First-principles data

r2SCAN+rVV10 gives Ba₃CrSbO₃ in P6₃/m a density of 5.54 g/cm³, an energy above competing phases of -62 meV/atom and a cohesive energy of 5.11 eV/atom.
r2SCAN predicts that Cs₂CuAgC₄ in I4/mmm has a density of 3.43 g/cm³, an energy above competing phases of 322 meV/atom and a cohesive energy of 4.55 eV/atom.
r2SCAN+rVV10 predicts that Ba₂Mg₂Bi₂O in I4/mmm has a density of 6.42 g/cm³, an energy above competing phases of 218 meV/atom and a cohesive energy of 3.67 eV/atom.
r2SCAN+U predicts that Pb₂FeNbO₆ in Amm2 has a density of 8.06 g/cm³ and an energy above competing phases of 26 meV/atom. When PbNb0.5Fe0.5O3 (alloy, rhombohedral perovskite, R3m) is measured, the density is 8.47 g/cm³ (ceramic, 298 K, X-ray density, X-ray diffraction).
r2SCAN+rVV10 predicts that Au3InSe4 in Ibam has a density of 8.02 g/cm³, an energy above competing phases of 47 meV/atom and a cohesive energy of 3.33 eV/atom.
r2SCAN gives CrVN2 in P4/mmm a density of 6.09 g/cm³, an energy above competing phases of 93 meV/atom, a cohesive energy of 5.45 eV/atom and a states at Fermi level of 0.46 per eV per atom.
PBE gives Ta₃IrB₆ in Pmm2 a density of 13.48 g/cm³, a cohesive energy of 7.52 eV/atom and a states at Fermi level of 0.38 per eV per atom.
r2SCAN gives Lu₃Re₅Si in C2/m a density of 15.60 g/cm³, an energy above competing phases of 23 meV/atom, a cohesive energy of 6.57 eV/atom and a states at Fermi level of 0.67 per eV per atom.
r2SCAN gives CuCl₂ in C2/c a density of 3.29 g/cm³, an energy above competing phases of 33 meV/atom and a cohesive energy of 2.88 eV/atom. In experiments on CuCl2 (C2/m), the density is 3386 kg/m³ (298 K) and the cohesive energy is 2.85 eV per atom (heats of formation).
r2SCAN predicts that HfTa₂W₂C₅ in P6₃/mmc has a density of 14.52 g/cm³, an energy above competing phases of 153 meV/atom, a cohesive energy of 8.06 eV/atom and a states at Fermi level of 0.22 per eV per atom.
r2SCAN+U predicts that CaFe₁₁O₁₆ in Pm has a density of 4.81 g/cm³ and an energy above competing phases of 30 meV/atom.
r2SCAN gives ZrNiH₃ in Cmcm a density of 6.45 g/cm³, an energy above competing phases of -99 meV/atom, a cohesive energy of 3.95 eV/atom and a states at Fermi level of 0.25 per eV per atom.
PBE predicts that LuAlO₃ in R3̄c has a density of 8.15 g/cm³, an energy above competing phases of 79 meV/atom and a cohesive energy of 6.59 eV/atom. Measurements on LuAlO3 (Pnma) find a density of 8.4 g/cm³ (298 K, Ce-activated).
PBE gives Ba₆Nb₂O₁₁ in P1 a density of 5.54 g/cm³, an energy above competing phases of 29 meV/atom and a cohesive energy of 5.92 eV/atom. Experimentally, Ba6Nb2O11 (phase not stated) has a density of 5.98 g/cm³.
PBE gives AgAlSi₂S₆ in I4̄2d a density of 2.80 g/cm³, an energy above competing phases of 31 meV/atom and a cohesive energy of 4.03 eV/atom.
r2SCAN+U predicts that ScIn₄F₇ in F4̄3m has a density of 3.76 g/cm³.